Pd3AsSe in C2/m, (001)-oriented surface, 12.8 Å thick film; PBEsol; average nearest-neighbor distance ⟨d_NN⟩ 2.452 Å; distance between the top and bottom atomic planes of the slab 10.37 Å; closest atom–atom distance 2.402 Å
Ca2OsInO6 in P21/c, neutral Ca vacancy, 40-atom cell; HSE06 (remark: not the ground state); calculated energy gap between occupied and unoccupied states 0.223 eV; net spin magnetic moment per cell 10 μ_B; maximum local spin moment 1.584 μ_B
Ni2TiSi3 in I4/mmm, (101)-oriented surface, 11.0 Å thick film; r²SCAN+rVV10; work function Φ 4.6 eV
ordered WS1.5Se0.5 in Imm2, neutral V_Se center, 24-atom supercell, referenced to the pure elements; GAM (remark: doubtful: it includes the strain energy of another functional's geometry); E_f 2.1 eV
Au7Cu2 in P-62m, neutral Cu vacancy, 27-atom cell, Au-rich; r2SCAN; E_f 0.4 eV
AlZn5Sr6 in Cmmm, (100)-oriented surface, 8.1 Å thick film; PET-OMAD-S (machine-learned potential); specific surface energy 0.5 J/m²
hexagonal barium metatitanate in P6_3/mmc, Se_O center (site 1 of 2), substitution level 1/18; PBEsol; substitution energy E_sub 4.6 eV
InAg2Sr2 in C2/c, (100)-oriented surface, 20.5 Å thick film; r²SCAN+D4 (remark: doubtful: it includes the strain energy of another functional's geometry); specific surface energy 0.7 J/m²
Ru2MoZr3Si3 in Cm; r2SCAN; D(E) averaged from about 0.4 eV below to about 0.4 eV above E_F 0.343 states/eV per atom
Ca2CdAsBi in Cmc21, (100) surface, 8.9 Å film; HISS+SOC; IP 3.8 eV
CrMo4Ta3 in P4/mmm, (110)-oriented surface, 6.7 Å thick film; HSEsol; D(E) averaged from about 0.2 eV below to about 0.2 eV above E_F 0.831 states/eV per atom
AlGa3As2Sb2 in P1, Si_Ga center (site 2 of 3), substitution level 1/12; HSE06 (remark: doubtful: it includes the strain energy of another functional's geometry); substitution energy E_sub 1.3 eV
In3P2As in Pm, neutral In_As center (site 2 of 2), 24-atom host supercell; r2SCAN; calculated energy gap between occupied and unoccupied states 0.000 eV
NiPtCa2N in P4/mmm, Sn_Pt center, substitution level 1/6; r²SCAN+SOC; D(E) averaged from about 0.4 eV below to about 0.4 eV above E_F 0.461 states/eV per atom
Sn3TaS2Se6 in P3m1, neutral V_S center (next to 3 Ta), 36-atom host supercell; r2SCAN; D(E) averaged from about 0.4 eV below to about 0.4 eV above E_F 0.191 states/eV per atom
Hf2MoRu in P4/mmm; r²SCAN+rVV10; D(E) averaged from about 0.4 eV below to about 0.4 eV above E_F 0.836 states/eV per atom
BiLuO3 in Pnma; PBEsol (remark: without LO-TO splitting); highest Γ-point phonon frequency 574 cm-1
Pb4S2SeTe in P-1, neutral Li_i center, 32-atom supercell, referenced to the pure elements; r²SCAN-L (remark: doubtful: it includes the strain energy of another functional's geometry); E_f -0.3 eV
Ni2SiGe in P21; PBEsol; D(E) averaged from about 0.4 eV below to about 0.4 eV above E_F 0.416 states/eV per atom; mixing enthalpy with respect to P213 NiSi and P213 NiGe 20.51 meV atom⁻¹
In3Rh2Sc3 in P-62m; OFR2; D(E) averaged from about 0.4 eV below to about 0.4 eV above E_F 0.621 states/eV per atom
CoRuSc6 in I4/mmm, (100)-oriented surface, 6.7 Å thick film; PBEsol; specific surface energy 1.4 J/m²
ZrNb2Si2C5 in P3m1; optB86b-vdW; D(E) averaged from about 0.4 eV below to about 0.4 eV above E_F 0.300 states/eV per atom
MgPb4S2Se3 in R3m, (11-20) surface, 4.2 Å film; PBEsol (remark: doubtful: the cells may differ in a second way, such as a distortion that only some of them made, so their differences needn't come from the stated change); IP 5.1 eV
SrAlVO5 in C2/c, neutral O vacancy (4-fold site), 32-atom cell, from the pure elements; r²SCAN+rVV10 (remark: doubtful: it includes the strain energy of another functional's geometry); E_f 5.7 eV
Sn4Ti6Hf in R-3m, (10-11)-oriented surface, 14.3 Å thick film; HSE06; calculated band gap 0.0 eV
Au4Ca5Ge in P4/mmm; r2SCAN; ΔE_f -0.8 eV/atom
Co3Ir3Mo2 in Pm; optPBE-vdW; D(E) averaged from about 0.4 eV below to about 0.4 eV above E_F 0.877 states/eV per atom; spin polarization ratio near the Fermi energy 3.50 %; maximum local spin moment 0.737 μ_B
CdSnWO6 in P42nm; GAM; average electron effective mass 0.84 m_e
TiFe4In in F-43m, Sc substituting for Ti, 1 in 4; r2SCAN (remark: doubtful); lattice constant a 6.957 Å; average bond length at the dopant site (16 nearest neighbors) 2.934 Å; volumetric strain based on volume per atom 1.938 %
Al7P6As in Imm2, neutral V_P center (site 1 of 3), 28-atom supercell, referenced to the pure elements; SCAN+rVV10 (remark: doubtful: it includes the strain energy of another functional's geometry); E_f 4.5 eV
HgMg3O2S2 in C2; HSE06; average electron effective mass 0.26 m_e
Pt3Hf2Se5Te5 in Cm, As_Se center (site 1 of 5), substitution level 1/10; PET-MAD-S 1.6 (machine-learned potential) (remark: doubtful: it includes the strain energy of another functional's geometry); substitution energy E_sub 0.4 eV